DFT results

LaRu2P2 (I4/mmm), Sb substituting for P, 1 in 10 by r2SCAN → substitution energy E$_{sub}$ 1.58 eV
MgZrO$_3$ (R3c), (11$\bar{2}$0) facet, thickness t = 5.3 Å by PBE → ionization potential (IP) 6.26 eV
InSbSe3 (R3m), sheet, 2 layers by PBE+D4 (remark: doubtful) → ionization potential (IP) 4.89 eV
CuMnO$_2$ (P$\bar{1}$), silver substitutional on copper, 1 out of 8 by WC (remark: doubtful: it includes the strain energy of another functional's geometry) → substitution energy E$_{sub}$ 0.37 eV